First-principles data

crystal & space group & system & method & remark & result \\
\hline
Hf$_2$Nb$_2$S$_5$Te$_3$ & Pm & As on the Te site (site 3 of 3), site fraction 1/6 & MGGAC & - & electronic density of states near the Fermi level (within about 0.4 eV) 0.415 states/eV per atom \\
Ag$_2$BeSe$_4$Si & I$\bar{4}$ & Mn on the Ag site (site 1 of 2), Mn doping level: 6.25% & HSE06 & - & computed widest DOS gap near the Fermi level E$_F$ 2.222 eV; total magnetic moment per cell 5.999 μB; maximum atom-resolved spin moment 4.482 μB \\
O$_4$TaZr & P2$_1$/c & - & r2SCAN & - & minimum interatomic distance 2.005 Å \\
AuAsTe & Cm & (010) surface, 6.0 Å film & HSE03+SOC & - & ionisation energy 5.03 eV \\
Cu$_2$S$_2$SiTe$_2$Zn & C2 & Sb on the Te site, site fraction 1/8 & r2SCAN & - & unit-cell edge length a 12.45 Å; b 5.580 Å; unit cell dimension c 5.576 Å; average nearest-neighbor distance at the 4-coordinate dopant site 2.554 Å; volumetric strain based on volume per atom -0.084 % \\
Ag$_4$InSr$_2$Zn$_3$ & P$\bar{4}$m2 & neutral Zn-on-Ag antisite defect (site 2 of 3), supercell of 30 atoms & r2SCAN & - & electronic density of states near the Fermi level (within about 0.4 eV) 0.456 states/eV per atom \\
Hf$_2$SeTe$_3$ & Pm & 2D sheet, layer number N = 1 & HSE06+D3(BJ) & doubtful: it includes the strain energy of another functional's geometry & formation energy per atom -0.92 eV/atom \\
BaIr2Sn2 & - & (010) film, about 12 Å thick (on the ordered crystal's own axes), with Pb for the outermost Sn & PBEsol & - & mean nearest-neighbor separation 2.773 Å; thickness d from the bottommost to the topmost atom 10.32 Å; substituent–host NN distance in the slab 2.751 Å \\
SbSeZr & Immm & - & PBEsol & - & lowest ω$_{opt}$(Γ) (< 0 if imaginary) 81.64 cm^-1 \\
AuCoCuSn$_3$(10$\bar{1}$0) surface & P$\bar{3}$m1 & film thickness 10.6 Å & OFR2 & - & electronic density of states near the Fermi level (within about 0.2 eV) 0.621 states/eV per atom \\
C$_2$SiTi & P$\bar{4}$m2 & B on the C site, site fraction 1/16 & r2SCAN & - & total magnetic moment per cell 1 μB; maximum atom-resolved spin moment 0.319 μB \\
F$_2$ORe & - & neutral O-site vacancy in a sheet, 32-site supercell, all Δμ = 0 relative to the elemental phases & BEEF-vdW & doubtful: it includes the strain energy of another functional's geometry & formation energy 3.64 eV \\
Au$_4$GeMg$_5$(110) surface & P4/mmm & film thickness 9.2 Å & r2SCAN & - & γ$_{surf}$ 0.87 J/m² \\
MgNiSi & Pnma & Fe substituting for Ni, 1 in 8 & rMS-RPBEl & - & electronic density of states near the Fermi level (within about 0.4 eV) 0.360 states/eV per atom \\
Ca$_4$Ga$_3$Mg & P4/mmm & neutral Ga-site vacancy (site 3 of 3), 32-site supercell, all Δμ = 0 relative to the elemental phases & LDA & doubtful: it includes the strain energy of another functional's geometry & formation energy 1.18 eV \\
ZnGa4As4S & R3m & (11-20) surface, 7.9 Å film & optB86b-vdW & doubtful: it includes the strain energy of another functional's geometry & γ$_{surf}$ 0.71 J/m² \\
Pd$_2$Se$_3$SnTe$_3$ & Cm & neutral Pd-site vacancy (site 1 of 2), 27-site supercell, all Δμ = 0 relative to the elemental phases & HSE06 & doubtful: it includes the strain energy of another functional's geometry & formation energy 1.66 eV \\
N$_4$Nb$_3$Zr & P$\bar{6}$m2 & neutral Nb-site vacancy (site 1 of 2), 32-site supercell, all Δμ = 0 relative to the elemental phases & r2SCAN & - & formation energy 3.08 eV \\
AlCoMn$_2$ & F$\bar{4}$3m & W on the Co site, W doping level: 12.5% & PBEsol & doubtful & computed E$_{LUMO}$ − E$_{HOMO}$ 0.000 eV \\
Al$_6$As$_4$GaP$_3$ & Imm2 & neutral Ga-on-As antisite defect (site 4 of 4), supercell of 28 atoms & vdW-DF & doubtful: the moment doesn't fit the electron count, so bands are partly filled on this k-mesh & total magnetic moment per cell 1 μB; maximum atom-resolved spin moment 0.333 μB \\
Hf$_2$N$_5$VZr$_2$ & R$\bar{3}$m & O on the N site (next to 3 Hf and 3 Zr), site fraction 1/20 & PBEsol & doubtful: the cells may differ in a second way, such as a distortion that only some of them made, so their differences needn't come from the stated change & electronic density of states near the Fermi level (within about 0.4 eV) 0.398 states/eV per atom \\
Ca$_2$LaN$_2$(11$\bar{2}$0) surface & R$\bar{3}$m & film thickness 3.7 Å & r2SCAN & - & mean nearest-neighbor separation 2.240 Å; z$_{max}$ − z$_{min}$ of the slab's atomic positions 1.919 Å; minimum interatomic distance 2.199 Å \\
NiZn$_6$ & Cmcm & - & PBEsol & - & electronic density of states near the Fermi level (within about 0.4 eV) 0.270 states/eV per atom \\
Hf3Ta2S2Se8 & Cm & sheet, 2 layers & r2SCAN+D3(BJ) & - & electron work function 5.32 eV \\
CdMg$_2$Se$_3$TeZn & Cm & - & r2SCAN & - & ρ$_{calc}$ 4.444 g/cc; mean nearest-neighbor separation 2.569 Å; unit-cell edge length a 15.80 Å; b 4.267 Å; unit cell dimension c 14.82 Å; conventional unit cell angle β 117.9 deg \\
Bi$_2$HfMgNi$_2$(110) surface & I$\bar{4}$2d & film thickness 6.5 Å & HISS & doubtful: it includes the strain energy of another functional's geometry & γ$_{surf}$ 1.32 J/m² \\
La2FeSnO6 & R-3 & (11-20) surface, 5.8 Å film & HSEsol & not the ground state & magnetization M 0.40 μ_B/atom \\
As$_5$Ga$_6$Sb & Pm & neutral interstitial Cu, supercell of 48 atoms & HSE06 & - & computed widest DOS gap near the Fermi level E$_F$ 0.706 eV; computed E$_{LUMO}$ − E$_{HOMO}$ 0.000 eV \\
AuBiCs$_2$ & Cmcm & neutral Bi-site vacancy, supercell of 32 atoms & PBEsol & doubtful: the moment doesn't fit the electron count, so bands are partly filled on this k-mesh & total magnetic moment per cell 0.511 μB; maximum atom-resolved spin moment 0.015 μB \\
Ag$_2$MgZn(110) surface & Fm$\bar{3}$m & film thickness 4.5 Å & BLYP & doubtful: it includes the strain energy of another functional's geometry & γ$_{surf}$ 0.36 J/m² \\
Cu2ZnSnS4 & I-42m & Mn substituting for Cu, 25% Mn & r2SCAN & - & unit-cell edge length a 5.488 Å; unit cell dimension c 10.97 Å; average nearest-neighbor distance at the 4-coordinate dopant site 2.396 Å; volumetric strain based on volume per atom 4.232 % \\
AgCs$_2$F$_6$Sc & Fm$\bar{3}$m & neutral Ag-site vacancy, supercell of 40 atoms & r2SCAN & - & mean outward relaxation of the nearest neighbours around the defect 0.063 Å; maximum host-atom displacement Δr$_{max}$ 0.118 Å \\